At the r²SCAN+rVV10 level, C$_{18}$H$_{17}$IO$_{3}$ [P2$_{1}$] shows an occupation n_2p per C atom of 2.7, a carbon 2p band centre (filled states only, valence band top at zero) of -5.66 eV, an occupation n_1s per H atom of 0.7, a hydrogen 1s band centre (filled states only, valence band top at zero) of -6.17 eV, an occupation n_2p per O atom of 4.5 and an oxygen 2p band centre (filled states only, valence band top at zero) of -5.03 eV. According to DFT (r2SCAN), TlCeNbO$_{5}$ [C2/c] has an occupation n_6s per Tl atom of 1.9, a thallium 6s band centre (filled states only, valence band top at zero) of -2.34 eV, an occupation n_6p per Tl atom of 0.5, a thallium 6p band centre (filled states only, valence band top at zero) of -2.30 eV, an occupation n_5d per Ce atom of 1.4 and a cerium 5d band centre (filled states only, valence band top at zero) of -2.77 eV. At the DFT (r2SCAN) level, Y2Zr3Ga4 [P21/c] shows an occupation n_4p per Ga atom of 2.5 and a DOS-weighted average of E − E$_{F}$ over occupied Ga 4p states of -1.75 eV. According to DFT (r2SCAN), La$_{2}$Mn$_{2}$Co$_{15}$ [R-3m] has an occupation n_3d per Co atom of 7.8 and a DOS-weighted average of E − E$_{F}$ over occupied Co 3d states of -2.68 eV. At the DFT (r2SCAN) level, dihafnium nitride [P4$_{2}$/mnm] shows an occupation n_5d per Hf atom of 2.8, a DOS-weighted average of E − E$_{F}$ over occupied Hf 5d states of -2.41 eV, an occupation n_2p per N atom of 4.1 and a DOS-weighted average of E − E$_{F}$ over occupied N 2p states of -5.35 eV. At the r²SCAN+rVV10 level, C$_{5}$H$_{6}$OS$_{2}$ [P2$_{1}$/c] shows an occupation n_2p per C atom of 2.8, a carbon 2p band centre (filled states only, valence band top at zero) of -5.22 eV, an occupation n_1s per H atom of 0.7, a hydrogen 1s band centre (filled states only, valence band top at zero) of -5.25 eV, an occupation n_2p per O atom of 4.6 and an oxygen 2p band centre (filled states only, valence band top at zero) of -4.05 eV. According to DFT (r2SCAN), PdCu$_{14}$Zn [Amm2] has an occupation n_4d per Pd atom of 9.5, a DOS-weighted average of E − E$_{F}$ over occupied Pd 4d states of -3.41 eV, an occupation n_3d per Cu atom of 9.8, a DOS-weighted average of E − E$_{F}$ over occupied Cu 3d states of -2.93 eV, an occupation n_3d per Zn atom of 10 and a DOS-weighted average of E − E$_{F}$ over occupied Zn 3d states of -7.63 eV. According to r²SCAN+U, Bi2Cu(SeO3)4 [P21/c] has an occupation n_6s per Bi atom of 1.9, a bismuth 6s band centre (filled states only, valence band top at zero) of -7.97 eV, an occupation n_6p per Bi atom of 1.2, a bismuth 6p band centre (filled states only, valence band top at zero) of -3.96 eV, an occupation n_3d per Cu atom of 9.2 and a copper 3d band centre (filled states only, valence band top at zero) of -3.40 eV.